First-principles data

In2TeSe [Cm], +3% [010] uniaxial strain / HSE06+D3 / longest In–neighbour distance in the first coordination sphere 2.859 Å / average transverse strain -1.720 %
CsYIn2I4Br2 [P1], +1% [001] uniaxial strain / DFT-PBEsol / longest In–neighbour distance in the first coordination sphere 3.434 Å / average transverse strain -0.309 %
In3AlP3Sb [Pmm2], under biaxial strain of +3% in the (100) plane / hybrid DFT (HSE06) / longest In–neighbour distance in the first coordination sphere 2.830 Å / (100) out-of-plane strain -1.718 %
InAl3Ga2N6 [Cm], -1.5% biaxial strain in the (001) plane / DFT (r2SCAN) / longest In–neighbour distance in the first coordination sphere 2.166 Å / (001) out-of-plane strain 0.808 %
In4PAsSb2 [Pmm2] / DFT (r2SCAN) / longest In–neighbour distance in the first coordination sphere 2.801 Å
InSbS3 [C2/m], +0.5% biaxial strain in the (100) plane / r2SCAN+D3(BJ) / longest In–neighbour distance in the first coordination sphere 2.627 Å / (100) out-of-plane strain -0.400 %
In3GaP3As [Cm], +2.4% biaxial strain in the (001) plane / hybrid DFT (HSE06) / longest In–neighbour distance in the first coordination sphere 2.652 Å / (001) out-of-plane strain -1.948 %
In4As2NP [Cm], at 0.5 GPa / DFT (r2SCAN) / longest In–neighbour distance in the first coordination sphere 2.563 Å / ΔV/V0 -0.716 %
AuInTe2 [P1], under biaxial strain of -0.8% in the (001) plane / DFT (r2SCAN) / longest In–neighbour distance in the first coordination sphere 2.916 Å / (001) out-of-plane strain 0.617 %
In2GaAlAs3P [Cm], +2% biaxial strain in the (001) plane / hybrid DFT (HSE06) / longest In–neighbour distance in the first coordination sphere 2.667 Å / (001) out-of-plane strain -1.574 %
InGa2BSb3P [Cm], under biaxial strain of +1% in the (010) plane / DFT (r2SCAN) / longest In–neighbour distance in the first coordination sphere 2.757 Å / (010) out-of-plane strain -0.871 %
InGaAl2N4 [Amm2], under biaxial strain of -1.5% in the (001) plane / DFT (r2SCAN) / longest In–neighbour distance in the first coordination sphere 2.107 Å / (001) out-of-plane strain 1.668 %
SrIn2I4 [C2/m], at 1 GPa / DFT (r2SCAN) / longest In–neighbour distance in the first coordination sphere 4.044 Å / ΔV/V0 -7.881 %
brownmillerite Sr2In2O5 [Ima2], +1.2% biaxial strain in the (100) plane / DFT (r2SCAN) / longest In–neighbour distance in the first coordination sphere 2.247 Å / (100) out-of-plane strain -1.211 %
In2Se5S [P1] / r2SCAN+D3(BJ) / longest In–neighbour distance in the first coordination sphere 2.655 Å
In6PSb5 [C222], at a pressure of 1 GPa / DFT (r2SCAN) / longest In–neighbour distance in the first coordination sphere 2.828 Å / ΔV/V0 -2.012 %
InGa2BSb4 [Pm], under biaxial strain of +1% in the (001) plane / DFT (r2SCAN) / longest In–neighbour distance in the first coordination sphere 2.803 Å / (001) out-of-plane strain -0.496 %
CuInSSe [I2_12_12_1] / DFT (r2SCAN) / longest In–neighbour distance in the first coordination sphere 2.596 Å
InAlN2 [Pmc21], -0.8% biaxial strain in the (010) plane / DFT (r2SCAN) / longest In–neighbour distance in the first coordination sphere 2.178 Å / (010) out-of-plane strain 0.607 %
SrIn2O4 [Pnma], -2% biaxial strain in the (010) plane / DFT (r2SCAN) / longest In–neighbour distance in the first coordination sphere 2.252 Å / (010) out-of-plane strain 1.405 %